Computed values

With DFT-PBE, we obtain for ordered Mg0.75Hg0.25O (Cm) a computed E_gap of 0.7 eV.
With DFT-PBE, we obtain for MoN2Ti (P4/mmm) (remark: doubtful: it includes the strain energy of another functional's geometry) a formation energy of -0.9 eV per atom.
Calculations on rocksalt zinc monoxide (Fm-3m) with PBE+D3 yield a ΔE relative to the WZ phase of 131.5 meV per atom.
Calculations on Mg6O12TeW (R-3) with DFT (r2SCAN) yield a V/N of 11 Å³ per atom.
With DFT (r2SCAN), we obtain for ordered Mo0.75W0.25Si2 (Immm) (+1.5% biaxial strain in (010), no Poisson relaxation) an average nearest-neighbour interatomic distance of 2.587 angstrom, a minimum first-shell distance around Si of 2.567 angstrom and a longest Si–X distance (X = first-shell neighbor) of 2.665 angstrom.
With DFT-PBEsol, we obtain for sodium indate (R-3m) a lowest optical-branch frequency at the BZ center (negative for an imaginary mode) of 146.8 1/cm.
Calculations on O6RuSr2Zr (P4/mmm) (under 8 GPa) with LAK yield an electronic DOS in a window of about ±0.2 eV centered on the Fermi energy of 0.200 states/eV per atom, a spin polarization near EF of -87.23 % and a highest spin moment of any atom of 1.603 Bohr magnetons.
With PBE+U, we obtain for Ca3CoNb2O9 (P1) a formation energy of -3.0 eV per atom.
With rVV10, we obtain for Cd3O8Sn5 (Cm) a minimum first-shell distance around Cd of 2.252 angstrom and a longest Cd–X distance (X = first-shell neighbor) of 2.721 angstrom.
Calculations on HfO4Sn (Cmmm) (ε_[100] = +1%, uniaxial) with DFT-PBE yield a static dielectric constant ε0 of 18.
With EAM (force field), we obtain for TiCu (C2/m) (remark: doubtful: it relaxed to a cell whose proportions differ from the given one's by over 8%; without LO-TO splitting) a maximum zone-center phonon frequency (no LO-TO splitting) of 303 1/cm.
With DFT (LDA), we obtain for TiSn2S6 (P-3m1) (+2.4% biaxial strain in the (0001) plane) a computed E_gap of 0.3 eV.